Simulation summary

Calculations on IrAl₃ [#12] with DFT-LDA yield a theoretical band gap of 0.00 eV.